{"formula": "tetragonal Zn2GaPN4 (100) surface", "sg": "I-4", "case": "11.1 Å film", "xc": "HSEsol", "remark": "doubtful: it includes the strain energy of another functional's geometry", "surface formation energy [J m-2]": 3.08}
{"formula": "cubic Ca2RuH6 (111) surface", "sg": "Fm-3m", "case": "16.4 Å film", "xc": "DFT (LDA)", "remark": "doubtful: it includes the strain energy of another functional's geometry", "surface formation energy [J m-2]": 0.67}
{"formula": "tetragonal HgZn2SSe2 (100) surface", "sg": "I-4m2", "case": "8.0 Å film", "xc": "DFT-r2SCAN", "surface formation energy [J m-2]": 0.32}
{"formula": "monoclinic Sr2Ir2Si (100) surface", "sg": "C2/c", "case": "9.6 Å film", "xc": "DFT-r2SCAN", "surface formation energy [J m-2]": 0.98}
{"formula": "tetragonal V5Mo4 (110) surface", "sg": "I4/mmm", "case": "6.4 Å film", "xc": "DFT-PBEsol", "surface formation energy [J m-2]": 3.06}
{"formula": "SrHOI", "sg": "Pnma", "case": "(010) surface, 6.3 Å film", "xc": "DFT-PBEsol", "surface formation energy [J m-2]": 0.50}
{"formula": "monoclinic Ti3Cu2Al4 (010) surface", "sg": "C2/m", "case": "4.2 Å film", "xc": "AM05", "remark": "doubtful: it includes the strain energy of another functional's geometry", "surface formation energy [J m-2]": 1.92}
{"formula": "tetragonal KRh2P2 (100) surface", "sg": "I4/mmm", "case": "7.8 Å film", "xc": "DFT (LDA)", "remark": "doubtful: it includes the strain energy of another functional's geometry", "surface formation energy [J m-2]": 1.29}
{"formula": "orthorhombic InBiO4 (010) surface", "sg": "Cmmm", "case": "10.6 Å film", "xc": "r²SCAN+D3(BJ)-ATM", "surface formation energy [J m-2]": 0.79}
{"formula": "Rh8Cu", "sg": "I4/mmm", "case": "(110) surface, 11.3 Å film", "xc": "DFT-r2SCAN", "surface formation energy [J m-2]": 2.52}
{"formula": "trigonal YAlSi2 (10-11) surface", "sg": "P-3m1", "case": "16.9 Å film", "xc": "MS1", "remark": "doubtful: it includes the strain energy of another functional's geometry", "surface formation energy [J m-2]": 1.34}
{"formula": "trigonal FeCoNi2 (10-10) surface", "sg": "P-3m1", "case": "4.3 Å film", "xc": "HISS", "remark": "doubtful: it includes the strain energy of another functional's geometry", "surface formation energy [J m-2]": 1.33}
{"formula": "tetragonal Nb6PtGa (100) surface", "sg": "I4/mmm", "case": "4.8 Å film", "xc": "HSE12s", "remark": "doubtful: it includes the strain energy of another functional's geometry", "surface formation energy [J m-2]": 2.15}
{"formula": "orthorhombic Hg2Zn3S5 (100) surface", "sg": "Imm2", "case": "3.9 Å film", "xc": "DFT-PBEsol", "surface formation energy [J m-2]": 0.31}
{"formula": "orthorhombic YInO3 (100) surface", "case": "8.7 Å film", "xc": "DFT-PBEsol", "surface formation energy [J m-2]": 1.31}
{"formula": "tetragonal PtPb2 (100) surface", "sg": "I4/mcm", "case": "13.9 Å film", "xc": "DFT-PBEsol", "surface formation energy [J m-2]": 0.52}